Calculated properties

crystal & case & method & remark & result \\
\hline
a shorted capacitor of wurtzite Al0.86B0.14N (0001) between Ru(0001) electrodes & 8 cation planes thick, ordered alloy with zigzag chains of the rarer cation, hcp Ru strained to fit the film, single domain, planes counted from the interface that the polarization points away from & r2SCAN+rVV10 & not checked against measurements; an interface reacted & out-of-plane polar cation-anion offset in cation plane 7 0.57 Å; out-of-plane polar cation-anion offset in cation plane 8 0.60 Å \\
a shorted capacitor of tetragonal (P4mm) PbZr0.5Ti0.5O3 (001) between Cr(001) electrodes & 16 cation planes thick, ending in (Zr,Ti)O2 below and PbO above, ordered alloy, bcc Cr strained to fit the film, abrupt single-domain model, polarized toward the top interface, planes counted from the interface that the polarization points away from & r2SCAN+rVV10 & not checked against measurements & out-of-plane polar cation-anion offset in cation plane 7 0.36 Å; out-of-plane polar cation-anion offset in cation plane 8 0.48 Å; out-of-plane polar cation-anion offset in cation plane 9 0.36 Å; out-of-plane polar cation-anion offset in cation plane 10 0.48 Å; out-of-plane polar cation-anion offset in cation plane 11 0.36 Å; out-of-plane polar cation-anion offset in cation plane 12 0.47 Å \\
a shorted capacitor of tetragonal (P4mm) PbZr0.5Ti0.5O3 (001) between Ir(001) electrodes & 16 cation planes thick, ending in (Zr,Ti)O2 below and PbO above, ordered alloy, fcc Ir strained to fit the film, abrupt single-domain model, polarized toward the top interface, planes counted from the interface that the polarization points away from & r2SCAN+rVV10 & not checked against measurements & out-of-plane polar cation-anion offset in cation plane 7 0.37 Å; out-of-plane polar cation-anion offset in cation plane 8 0.50 Å; out-of-plane polar cation-anion offset in cation plane 9 0.37 Å; out-of-plane polar cation-anion offset in cation plane 10 0.49 Å; out-of-plane polar cation-anion offset in cation plane 11 0.37 Å; out-of-plane polar cation-anion offset in cation plane 12 0.49 Å \\
wurtzite Al$_{0.67}$Sc$_{0.33}$N(0001) film sandwiched between Ru-terminated RuAl(001) electrodes under short-circuit conditions & 8 cation planes thick, ordered alloy with zigzag chains of the rarer cation, CsCl-type RuAl strained to fit the film, abrupt single-domain model, polarized from bottom to top, with one N moved from the film's outermost layer into the electrode at the top interface, one per 83 Å², neutral cell, planes counted from the interface that the polarization points away from & r2SCAN+rVV10 & not checked against measurements; the electrode is strained by up to 5.5% & out-of-plane polar cation-anion offset in cation plane 7 0.44 Å; out-of-plane polar cation-anion offset in cation plane 8 0.53 Å \\